Q: What does TM give for TaTiRu10 (space group Imm2, orthorhombic) (remark: doubtful: it includes the strain energy of another functional's geometry)?
A: The mixing energy relative to TaRu5 and TiRu5 in the P-62m structure is 2.397 meV atom⁻¹.

Task: estimate the DFT (LDA) result for MgHfN2 (space group P3m1).
Answer: formation energy per atom -1.72 eV atom⁻¹